Computed values

r2SCAN+rVV10 gives a substrate-free Hf0.5Zr0.5O2 film 3 cation layers thick, cut parallel to the (-111) plane of the monoclinic P21/c crystal (alternating Hf/Zr layers, 4 substitution(s) of 2 F for one O per 44 Å² cell on each side) (remark: not checked against measurements) a mean bond length of F bound to 1 cation (at the surface) of 1.88 Å, a mean Bader charge of F bound to 1 cation (at the surface) of -0.65 e, a mean bond length of F bound to 2 cations (at the surface) of 2.15 Å, a mean Bader charge of F bound to 2 cations (at the surface) of -0.72 e, a mean bond length of F bound to 3 cations (at the surface) of 2.24 Å and a mean Bader charge of F bound to 3 cations (at the surface) of -0.79 e.
r2SCAN+rVV10 predicts that a free-standing (110) slab of polar orthorhombic (Pca21) ZrO2 with 8 cation layers (top and bottom surfaces each losing 2 O per 37 Å² cell and gaining 2 F per O lost, polar direction c) (remark: not checked against measurements) has a mean bond length of F bound to 1 cation (at the surface) of 1.89 Å, a mean Bader charge of F bound to 1 cation (at the surface) of -0.66 e, a mean bond length of F bound to 2 cations (at the surface) of 2.16 Å, a mean Bader charge of F bound to 2 cations (at the surface) of -0.77 e, a mean bond length of F bound to 3 cations (at the surface) of 2.28 Å and a mean Bader charge of F bound to 3 cations (at the surface) of -0.78 e.
r2SCAN+rVV10 gives a free-standing (011) film of 8 cation layers cut from polar orthorhombic (Pca21) HfO2 (polar axis c, 1×2 cell, with 3 × (F⁻ added on the positive face and O replaced by F on the negative face) per 74 Å² cell) (remark: not checked against measurements; it may have no barrier to the lower form; only metastable) a mean bond length of F bound to 1 cation (at the polarization's negative face) of 1.91 Å, a mean Bader charge of F bound to 1 cation (at the polarization's negative face) of -0.70 e, a mean bond length of F bound to 2 cations (at the polarization's negative face) of 2.18 Å, a mean Bader charge of F bound to 2 cations (at the polarization's negative face) of -0.77 e, a mean bond length of O bound to 2 cations (at the polarization's negative face) of 2.01 Å and a mean Bader charge of O bound to 2 cations (at the polarization's negative face) of -1.31 e.